Simulation summary

Task: estimate the HISS result for a Si dangling bond (backed by two Ge and one O) near the interface of HfO2/SiO2 on Si0.75Ge0.25(001) strained to Si (0.4 Å into the Si0.75Ge0.25 from interface 4, the lower (001) face of Si0.75Ge0.25 against SiO2, total charge 0, reaction: Si• + NH3 → Si-NH2 + H) (remark: one path at one site in one model; the bonds that change differ from those named; the released atom ends up bonded, not free; a doubtful saddle; no saddle lies above both ends; not checked against measurements).
Answer: TS energy referenced to the separated reactants, neutral dangling bond and gas-phase NH₃ 0.26 eV

Q: What does LC-ωPBE give for a Si dangling bond (backed by two O and one Si) near the interface of SiO2 on Si0.75Ge0.25(110) strained to Si (1.4 Å into the amorphous SiO2 from interface 1, total charge 0, reaction: Si• + NH3 → Si-NH2 + H) (remark: one path at one site in one model; the released atom ends up bonded, not free; an end point may not be fully relaxed; more than one step, with one saddle converged; not checked against measurements)?
A: The TS energy referenced to the separated reactants, neutral dangling bond and gas-phase NH₃ is 0.63 eV.

Task: estimate the HSE06 result for a •Si≡O_3 centre near the Si(001)/SiO₂ interface (model 3) (3.6 Å into the amorphous SiO2 from interface 2, total charge 0, reaction: Si• + NH3 → Si-NH2 + H) (remark: one path at one site in one model; the bonds that change differ from those named; not checked against measurements).
Answer: TS energy referenced to the separated reactants, neutral dangling bond and gas-phase NH₃ 0.36 eV